DFT-PBE run on Ta2NbC2 [R-3m], vanadium replacing tantalum, 1 out of 14 finished: unit-cell edge length a = 3.146 angstrom, unit-cell parameter c = 22.40 angstrom, ⟨dNN⟩ (dopant site, 3-fold coordination) = 2.073 angstrom, per-atom volume change ΔV/V0 = -0.811 %
MACE-MPA-0+D3(BJ) (machine-learned potential) run on In4SbP3 [P-43m] finished: arithmetic mean of the Voigt and Reuss shear moduli = 23.36 GPa, VRH Young's modulus = 62.46 GPa, highest zone-center phonon frequency of the computed cell = 304.4 1/cm, energy relative to the composition-weighted average of InSb and InP in their F-43m forms = 34.11 meV atom⁻¹, νH = 0.337, calculated Vickers hardness (empirical relation) = 3.528 GPa
PBE+D3(BJ) run on Al5InTe3Se3, sheet (remark: doubtful: it includes the strain energy of another functional's geometry) finished: alloy formation energy referenced to the corresponding In2TeSe and Al2TeSe sheets = 5.866 meV atom⁻¹
DFT-PBE run on Sn2PtS4Se2 [P3m1], As substituting for Se (next to 3 Pt), 1 in 8 (remark: doubtful: the moment doesn't fit the electron count, so bands are partly filled on this k-mesh) finished: net μ_spin per cell = 0.778 μ_B, largest on-site spin moment = 0.184 μ_B
DFT-PBE run on TaV2 Laves phase [Fd-3m], point defect Va(V)×, 24-site supercell, μ_V at the V-rich limit finished: formation enthalpy = 2.56 eV
DFT-PBEsol run on gamma′-Ni3Ga(111) slab, film thickness 6.1 Å finished: density of states within about 0.2 eV of the Fermi energy = 1.085 states/eV per atom, spin polarisation of the electronic states near the Fermi level = -47.05 %, largest on-site spin moment = 0.320 μ_B
DFT-r2SCAN run on MoWO6 [P4mm] finished: highest zone-center phonon frequency of the computed cell = 1032 1/cm
DFT-PBE run on EuSrO2(110) slab [P4/mmm], film thickness 10.3 Å finished: E_surf = 0.49 J/m2